DFT results

B2CaF8 in P-3m1, trigonal, -0.8% isotropic strain within the (0001) plane by rev-vdW-DF2 => strain normal to the (0001) plane 1.893 %
MoNi7 in P-6m2, -0.5% biaxial strain in the (0001) plane by r2SCAN => strain normal to the (0001) plane 0.364 %